First-principles data

* amorphous phase of In-Ga-Zn-O with 4:2:3 cation stoichiometry, O atom (of a hydroxyl; neighbours In at 2.08 Å (which has 6 O), In at 2.20 Å (5 O); H at 0.971 Å; 0.97 Å from the defect) at interstitial H (charge +1; as a hydroxyl; nearest metals Ga at 2.4 Å, Zn at 2.5 Å, In at 2.5 Å, Zn at 2.7 Å and In at 2.7 Å): LAK with a full core hole on r2SCAN geometries (remark: such values missed their lab check; a learned potential made the glass) change in oxygen K-edge X-ray absorption onset energy from that of the same atom without the defect 2.15 eV, shift in the center of gravity of the O K-edge absorption relative to the same atom without the defect 0.90 eV
* non-crystalline InGaZnO4 formed by cooling at 3 kelvin per picosecond, O atom (neighbours Zn at 1.98 Å (which has 4 O), In at 2.03 Å (4 O), In at 2.13 Å (6 O); 2.42 Å from the defect) at an O vacancy (charge +2; the missing O was bonded to 1 In, 1 Ga and 2 Zn; nearest metals Zn at 2.1 Å, Zn at 2.3 Å, In at 2.5 Å, Zn at 3.0 Å and Ga at 3.1 Å): r2SCAN with a full core hole (remark: such values missed their lab check; a learned potential made the glass; includes a lasting rearrangement of the glass) change in oxygen K-edge X-ray absorption onset energy from that of the same atom without the defect -0.68 eV, shift in the center of gravity of the O K-edge absorption relative to the same atom without the defect -0.41 eV
* amorphous In-Ga-Zn oxide (In:Ga:Zn = 10:1:1), O atom (neighbours Ga at 1.86 Å (which has 4 O), In at 2.06 Å (5 O), In at 2.17 Å (3 O); 3.22 Å from the defect) at an O vacancy (charge 0; the missing O was bonded to 3 In; nearest metals In at 1.4 Å, In at 2.1 Å, In at 2.2 Å, In at 3.2 Å and In at 3.6 Å): r2SCAN with a full core hole (remark: such values missed their lab check; a learned potential made the glass) change in oxygen K-edge X-ray absorption onset energy from that of the same atom without the defect -0.61 eV, shift in the center of gravity of the O K-edge absorption relative to the same atom without the defect -0.17 eV
* amorphous In-Ga-Zn oxide (In:Ga:Zn = 3:1:1), O atom (of a hydroxyl; neighbours In at 2.13 Å (which has 6 O), In at 2.18 Å (6 O), In at 2.25 Å (6 O); H at 0.975 Å; 0.98 Å from the defect) at interstitial H (charge +1; as a hydroxyl; nearest metals In at 2.4 Å, In at 2.5 Å, In at 2.6 Å, Ga at 3.1 Å and In at 3.1 Å): r2SCAN with half a core hole (remark: such values missed their lab check; a learned potential made the glass) change in oxygen K-edge X-ray absorption onset energy from that of the same atom without the defect 2.67 eV, shift in the center of gravity of the O K-edge absorption relative to the same atom without the defect 1.53 eV
* amorphous phase of In-Ga-Zn-O with 3:1:2 cation stoichiometry, O atom (neighbours Zn at 1.83 Å (which has 3 O), In at 2.09 Å (5 O), In at 2.11 Å (6 O); 2.98 Å from the defect) at an O vacancy (charge +2; the missing O was bonded to 2 In and 2 Zn; nearest metals Zn at 1.9 Å, In at 2.2 Å, In at 2.3 Å, Zn at 2.5 Å and In at 3.6 Å): LAK with a full core hole on r2SCAN geometries (remark: such values missed their lab check; a learned potential made the glass) change in oxygen K-edge X-ray absorption onset energy from that of the same atom without the defect 0.08 eV, shift in the center of gravity of the O K-edge absorption relative to the same atom without the defect 0.06 eV
* amorphous In-Ga-Zn oxide (In:Ga:Zn = 5:1:3), O atom (of a hydroxyl; neighbours In at 2.16 Å (which has 6 O), In at 2.17 Å (6 O), In at 2.38 Å (5 O); H at 1.003 Å; 1.0 Å from the defect) at interstitial H (charge +1; as a hydroxyl; nearest metals Zn at 2.4 Å, In at 2.7 Å, In at 2.9 Å, In at 2.9 Å and In at 2.9 Å): LAK with a full core hole on r2SCAN geometries (remark: such values missed their lab check; a learned potential made the glass; includes a lasting rearrangement of the glass) change in oxygen K-edge X-ray absorption onset energy from that of the same atom without the defect 1.87 eV, shift in the center of gravity of the O K-edge absorption relative to the same atom without the defect 1.25 eV
* amorphous In-Ga-Zn oxide (In:Ga:Zn = 2:1:2), O atom (of a hydroxyl; neighbours Ga at 1.88 Å (which has 4 O), Zn at 2.03 Å (4 O), Zn at 2.14 Å (6 O); H at 1.020 Å; 1.02 Å from the defect) at interstitial H (charge +1; as a hydroxyl; nearest metals Ga at 2.3 Å, Ga at 2.3 Å, Zn at 2.7 Å, In at 2.8 Å and Zn at 3.0 Å): r2SCAN with half a core hole (remark: such values missed their lab check; a learned potential made the glass) change in oxygen K-edge X-ray absorption onset energy from that of the same atom without the defect 1.30 eV, shift in the center of gravity of the O K-edge absorption relative to the same atom without the defect 1.46 eV
* amorphous phase of In-Ga-Zn-O with 4:1:1 cation stoichiometry, O atom (neighbours Ga at 1.81 Å (which has 4 O), In at 2.18 Å (6 O), In at 2.20 Å (5 O); 2.52 Å from the defect) at an O vacancy (charge +2; the missing O was bonded to 3 In and 1 Ga; nearest metals In at 2.2 Å, Ga at 2.2 Å, In at 2.4 Å, In at 2.7 Å and Zn at 3.0 Å): r2SCAN with half a core hole (remark: such values missed their lab check; a learned potential made the glass; includes a lasting rearrangement of the glass) change in oxygen K-edge X-ray absorption onset energy from that of the same atom without the defect -0.64 eV, shift in the center of gravity of the O K-edge absorption relative to the same atom without the defect -0.36 eV